Crystal	Space group	Case	Method	Result
InGa2AlSb4	#121	-	DD-RSH-CAM	calculated widest gap near the Fermi level 0.773 eV; calculated gap between filled and empty levels 0.773 eV
IrCo10Ni3	#156	Mn dopant on a Ni site (site 2 of 3), 16.7% Mn substitution	PBEsol	lattice constant a 2.505 Å; lattice constant c 27.80 Å; mean distance from the doped site to its 12 nearest neighbours 2.476 Å; change in volume per atom -0.185 %